clean (110) facet of Mo, Mo(CO)6 adsorbed on a full inhibitor layer of benzenethiol (bound by PhSH → C6H5* + S* + ½ H2; 2.0 per nm²), less one molecule per cell,, simulation cell cross-section 1.54 nm² by transition-state theory on r2SCAN+rVV10 (remark: not checked against measurements; the adsorbed molecule has taken so much charge that it has all but reacted; with estimated vibrations) → Arrhenius activation energy of molecular desorption (250 °C) 5.19 eV, log10 of the prefactor of molecular desorption in s⁻¹ (250 °C) 20.5, log10 of the rate constant of molecular desorption in s⁻¹ (150 °C) -41.2, log10 of the rate constant of molecular desorption in s⁻¹ (250 °C) -29.4, log10 of the rate constant of molecular desorption in s⁻¹ (350 °C) -21.4
surface obtained by adding 4.8 Cl atoms per nm² to bare Al(111), recoil ejection of Cl from the surface, outward normal impulse on an outermost chlorine atom bound to 1 surface aluminum atom, 0.83 nm² simulation cell at 0 K by DFT-r2SCAN (remark: this method missed its lab check on differences between elements' cohesive energies) → frozen-atom removal energy (to take neutral Cl far away with every atom frozen) 5.06 eV
low-k organosilicate glass (SiCOH) with a 1:3 CH3:Si ratio (Si30C10O55H30 supercell), one H2O molecule, guest in the most stable position of one cell, its centre 2.59 Å from the nearest atom of the empty glass, nearest guest–host pair H–O at 2.01 Å by rev-vdW-DF2 on r2SCAN+rVV10 geometries (remark: not checked against measurements; the glass is a bond-switching model) → solution energy (from the free gas, negative if bound) -0.50 eV
gas-phase reaction Ir(EtCp)(cod) + NH3 → Ir(NH2)(cod) + EtCpH, cod: 1,5-cyclooctadiene by ωB97M-V → magnitude of the transition state's imaginary frequency 852 cm-1, N-H distance in the transition state (breaking bond) 1.511 Å, Ir-C distance in the transition state (breaking bond) 3.215 Å, C-H distance in the transition state (forming bond) 1.240 Å, Ir-N distance in the transition state (forming bond) 2.059 Å
an isolated pair of neutral Ag and Tl atoms, lowest electronic state found, head-on collision, by centre-of-mass energy by scalar-relativistic MP2 (remark: not checked against measurements; lacks spin-orbit coupling, which matters here) → distance of closest approach (at 1 eV) 2.060 Å, distance of closest approach (at 3 eV) 1.957 Å, distance of closest approach (at 10 eV) 1.770 Å, distance of closest approach (at 30 eV) 1.549 Å, distance of closest approach (at 100 eV) 1.275 Å
Ni in place of one Co atom 1.9 Å below the ferromagnetic Co(0001) surface by RPBE on rescaled rev-vdW-DF2 geometries (remark: the same calculation in rev-vdW-DF2 missed its lab check on pure metals) → substitution energy (Ni taken from ferromagnetic solid Ni, Co returned to ferromagnetic solid Co) 0.02 eV, segregation energy (from the like site 4.0 Å deep, negative if this site is favored) 0.06 eV
alpha-Al2O3 [R-3c], P on Al's site, charge +1, spin 1/2, about C3 symmetry, nucleus: Al with 6 O at 1.82 to 2.11 Å, 3.42 Å from the atom with the most spin, mean of 3 alike by PBEsol on HSE06 geometries (remark: this charge is never the stable one) → quadrupole coupling eQVzz/h of ²⁷Al 4.62 MHz, net spin on the atom (in its Voronoi cell) 0.004 electrons
Cl-covered Cu(111) at a coverage of 9.1 Cl atoms/nm², starting from the clean surface, removal of one surface atom as Cu(g), 0.66 nm^2 surface supercell by r2SCAN+rVV10 (remark: not checked against measurements; an upper bound) → removal energy (at the easiest site found, with any ligands taken from the surface) 4.40 eV